Simulation summary

compound  symmetry  theory  electron effective mass [m_e]
Be2Cd2S3Te  R3m  vdW-DF3-opt2  0.19